Simulation summary

With MACE-MPA-0 (machine-learned potential), we obtain for Ag substituting for In (6-fold site) in Sr2In (P31m) (1 in 9) (remark: doubtful: it relaxed to a cell whose proportions differ from the given one's by over 8%) a ΔE_sub of 0.32 eV. With r²SCAN, we obtain for Ge substituting for Sb (4-fold site) in Sr2Ir4InSb3 (C222) (1 in 9) a ΔE_sub of 0.28 eV. With HSE, we obtain for a gallium dopant on a germanium site in Y5Ge3 (yttrium germanide) (P6_3/mcm) (1 in 12) a ΔE_sub of 0.78 eV. Calculations on a hafnium dopant on a titanium site in Sc-Ti-Ir-Co compound ScTiIrCo (F-43m) (1 in 8) with SevenNet-l3i5 (machine-learned potential) yield a ΔE_sub of -0.17 eV. With PET-OMat-S (machine-learned potential), we obtain for a tantalum dopant on a zirconium site in Hf3Zr2CN4 (I4/mmm) (1 in 10) a ΔE_sub of 1.50 eV. With HSE, we obtain for a manganese dopant on a hafnium site in 1T-HfS2 (1 in 9) (remark: doubtful: it includes the strain energy of another functional's geometry) a ΔE_sub of 4.10 eV. Calculations on an iridium dopant on a ruthenium site in Ca2RuNiGe2 (calcium ruthenium nickel germanide) (P-4m2) (1 in 4) with vdW-DF2 (remark: doubtful: it includes the strain energy of another functional's geometry) yield a ΔE_sub of -0.22 eV. Calculations on a nickel dopant on a silicon site in Sc5Si3 (scandium silicide) (P6_3/mcm) (1 in 12) with HSE (remark: doubtful: it includes the strain energy of another functional's geometry) yield a ΔE_sub of 1.76 eV. Calculations on a lead dopant on a silicon site in CaAl2Si2 (calcium aluminum silicide) (P6_3/mmc) (1 in 12) with r2SCAN+SOC yield a ΔE_sub of 0.69 eV. Calculations on an aluminum dopant on a gallium site in Ba-Ru-Ir-Ga compound Ba2RuIrGa6 (Fm-3m) (1 in 24) with GGA-PBEsol yield a ΔE_sub of 0.05 eV. With PBEsol+D3(BJ), we obtain for Hg substituting for Cd in Cu2CdSnTe4 (I-42m) (1 in 4) (remark: doubtful: it includes the strain energy of another functional's geometry) a ΔE_sub of 0.29 eV. With SevenNet-l3i5 (machine-learned potential), we obtain for a palladium dopant on a germanium site in GeS2 (I-42d) (1 in 10) a ΔE_sub of 1.93 eV. With r²SCAN, we obtain for Ti substituting for Ge in GeCu2O4 (C2/c) (1 in 4) a ΔE_sub of -4.33 eV. With HSE, we obtain for a molybdenum dopant on a zinc site in ilmenite-type ZnSnO3 (1 in 8) a ΔE_sub of 1.49 eV. Calculations on an antimony dopant on a platinum site (site 1 of 2) in D024 TiPt3 (1 in 24) with HSE yield a ΔE_sub of 2.20 eV. With r²SCAN, we obtain for a vanadium dopant on a copper site in L10 AuCu (P4/mmm) (1 in 16) a ΔE_sub of 0.25 eV. With GGA-PBEsol, we obtain for a zinc dopant on an aluminum site in Pd-Al compound Pd3Al (P4/mbm) (1 in 8) a ΔE_sub of 1.40 eV. Calculations on a gallium dopant on a zinc site (12-fold site) in Zr3Zn3N (zirconium zinc nitride) (Fd-3m) (1 in 12) with vdW-DF-cx (remark: doubtful: it includes the strain energy of another functional's geometry) yield a ΔE_sub of -0.42 eV. With r²SCAN, we obtain for a potassium dopant on a tungsten site in WAlO4 (tungsten aluminum oxide) (Cmmm) (1 in 4) a ΔE_sub of 4.86 eV. Calculations on a rhenium dopant on a manganese site in MnGaGe (manganese gallium germanide) (P4/nmm) (1 in 8) with GGA-PBEsol yield a ΔE_sub of 0.76 eV. Calculations on an iodine dopant on a selenium site (site 2 of 3) in monoclinic As2Se3 (P2_1/c) (1 in 24) with DFT-LDA (remark: doubtful: it includes the strain energy of another functional's geometry) yield a ΔE_sub of 0.26 eV. Calculations on a gallium dopant on a boron site in AlB2-type YB2 (P6/mmm) (1 in 16) with vdW-DF3-opt1 (remark: doubtful: it includes the strain energy of another functional's geometry) yield a ΔE_sub of 1.13 eV. With GGA-PBEsol, we obtain for a zinc dopant on a palladium site (next to 6 Hg and 3 La) in La-Pd-Hg compound LaPdHg (P31m) (1 in 9) a ΔE_sub of 0.66 eV. With r²SCAN, we obtain for As substituting for Te in Pb7S6Te (R-3m) (1 in 4) a ΔE_sub of 1.33 eV. With r²SCAN, we obtain for Mn substituting for Pt in PtZn3 (Pm-3m) (1 in 8) a ΔE_sub of 1.25 eV. Calculations on a tantalum dopant on a titanium site in SnB2TiO6 (R-3) (1 in 4) with AM05 (remark: doubtful: it includes the strain energy of another functional's geometry) yield a ΔE_sub of 2.09 eV. With MS-PBEl, we obtain for a ruthenium dopant on a rhodium site in Sc-Rh-In compound Sc3Rh2In3 (P-62m) (1 in 6) (remark: doubtful: it includes the strain energy of another functional's geometry) a ΔE_sub of 1.15 eV. With PET-OMat-S (machine-learned potential), we obtain for a bromine dopant on a sulfur site in UOS (P4/nmm) (1 in 8) a ΔE_sub of 0.56 eV. With SevenNet-0 (machine-learned potential), we obtain for a lead dopant on a gallium site in V-Ni-Ga compound VNiGa (P-6m2) (1 in 12) a ΔE_sub of 2.20 eV. Calculations on a platinum dopant on a nickel site (site 1 of 4) in Ti4Ni4Ge3Si5 (Pm) (1 in 8) with vdW-DF2 (remark: doubtful: it includes the strain energy of another functional's geometry) yield a ΔE_sub of -0.44 eV. Calculations on a selenium dopant on an arsenic site (site 4 of 4) in In2Ga3AlAs6 (indium gallium aluminum arsenide) (Pmm2) (1 in 12) with r²SCAN (remark: doubtful) yield a ΔE_sub of 0.25 eV. Calculations on an iron dopant on a titanium site in NiAs-type TiS (1 in 18) with r²SCAN (remark: doubtful: the cells may be in different spin or electronic states, so their differences needn't come from the stated change) yield a ΔE_sub of 2.16 eV.